First-principles data

Formula & Symmetry & Case & Method & Remark & Result \\
\hline
Al2W3Ti3C4 & P3m1, trigonal & uniaxial strain ε = -1.6% along [0001] & DFT (PBEsol) & - & density of states within about 0.4 eV of the Fermi level 0.372 states/eV per atom; energy relative to the unstrained cell 3.079 meV/atom; uniaxial stress, positive in tension -5.041 GPa \\
Sn3Ni3Cu & Cm, monoclinic & - & DFT (r2SCAN) & - & formation energy -0.06 eV per atom \\
C14H4S12 & P-1, triclinic & P = 4 GPa & optB88-vdW & - & computed smallest direct gap 0.753 eV \\
TiSr2Ba2GeS8 & Pm, monoclinic & keeping the Ba2Sr2PbGeS8 lattice & hybrid DFT (HSE06) & - & computed band gap 3.31 eV \\
NbTi2CrN4 & C2/m, monoclinic & - & DFT (PBEsol) & - & lattice constant a 9.894 Å; lattice constant b 2.998 Å; lattice constant c 5.133 Å; density 6.568 g/cm³; mean distance to the nearest neighbour 2.046 Å; β of the conventional cell 99.84 ° \\
Cu3Al2Co2 & I4mm, tetragonal & - & PET-OMat-S (machine-learned potential) & without LO-TO splitting & highest zone-center phonon frequency 355 cm⁻¹ \\
Sr2NiTaO6 & Fm-3m & spins alternating (001) planes & DFT (PBEsol) & - & volume 11.9 Å³ per atom \\
Mn2S3 & R-3c, rhombohedral & - & DFT (PBEsol) & - & density of states within about 0.2 eV of the Fermi level 0.553 states/eV per atom; largest spin moment on one atom 2.128 μB \\
Pd3Ag2Sb & Cmmm & - & revTPSS & doubtful: it includes the strain energy of another functional's geometry & formation energy -0.25 eV per atom \\
La2BiTe & Cmme & -0.75% biaxial strain in the (001) plane & optB88-vdW & - & density of states within about 0.4 eV of the Fermi level 0.557 states/eV per atom \\
GaInSe2 & P4_2/m, tetragonal & - & M06-SX & - & computed band gap 2.36 eV \\
Au2BaSiSe4 & I222, orthorhombic & - & DFT (PBEsol) & - & computed band gap 0.49 eV \\
Cu4BeS5 & R3m, rhombohedral & - & DFT (PBEsol) & - & computed band gap 0.00 eV \\
Cu2RuO5 & I4mm, tetragonal & -2.4% (001) biaxial strain, out-of-plane dimension fixed & rev-vdW-DF2 & - & density of states within about 0.2 eV of the Fermi level 0.219 states/eV per atom; energy relative to the unstrained cell 14.91 meV/atom; mean in-plane stress, positive in tension -5.641 GPa \\
SiH3BrClF & Pnma & - & HSE06+D3(BJ) & - & computed smallest direct gap 3.839 eV \\
TiZrHf2O8 & P-42m, tetragonal & (001)-plane biaxial strain: -0.5% & DFT (PBEsol) & - & static dielectric constant 31.1 \\